DFT results

Crystal	System	Functional	Remark	Electronic free energy relative to AbA BcB stacking with 3×10¹³ holes per cm² [meV per unit cell]	Electronic free energy relative to AbA BcB stacking with 1×10¹³ holes per cm² [meV per unit cell]	Electronic free energy relative to AbA BcB stacking with 0.3×10¹³ holes per cm² [meV per unit cell]	Electronic free energy relative to AbA BcB stacking with no carriers [meV per unit cell]	Electronic free energy relative to AbA BcB stacking with 0.3×10¹³ electrons per cm² [meV per unit cell]	Electronic free energy relative to AbA BcB stacking with 1×10¹³ electrons per cm² [meV per unit cell]
bilayer of WSSe (S-W-Se from the bottom) on WSSe (Se-W-S from the bottom) midway between AbA BcB and AbA CaC stacking	sites labeled bottom to top, uppercase for anions, carriers induced equally by top and bottom gates, Fermi-Dirac occupations at 300 K, frozen geometry	rev-vdW-DF2 with spin-orbit coupling	not checked against measurements	17.91	17.26	16.95	16.81	16.83	16.85
bilayer of MoSSe (Se-Mo-S from the bottom) on MoSSe (S-Mo-Se from the bottom) midway between AbA BcB and AbA CaC stacking	sites labeled bottom to top, uppercase for anions, carriers induced equally by top and bottom gates, Fermi-Dirac occupations at 300 K, frozen geometry	rev-vdW-DF2	not checked against measurements	15.66	15.39	15.23	15.16	15.16	15.15
intermediate structure of parallel bilayer MoS$_2$ halfway between the AbA BcB and AbA CaC configurations	sites labeled bottom to top, uppercase for anions, carriers induced equally by top and bottom gates, Fermi-Dirac occupations at 300 K, frozen geometry	LDA	not checked against measurements	21.66	20.36	19.82	19.57	19.59	19.62